First-principles data

Formula, Space group, Theory, Result
CdIn4P4Se, "R3m, No. 160", optB86b-vdW, hole mass (harmonic mean over directions) 0.093 m_e
CsZnInF6, P312, LDA, volume 18.2 Å³ per atom
TiZn2Ge (titanium zinc germanide), "C2/m, No. 12", PET-MAD-S 1.6 (machine-learned potential), volume 14.7 Å³ per atom
ordered Sn0.6Ge0.4S2, "P-3m1, No. 164", LDA, energy of formation -0.45 eV per atom